First-principles data

a-Al2O3-SiO2-B2O3 (41.3 mol% SiO2 and 15.1 mol% B2O3, balance Al2O3) by r²SCAN+rVV10 (remark: a learned potential made the glass) => high-frequency dielectric constant 2.49, static dielectric constant ε0 6.09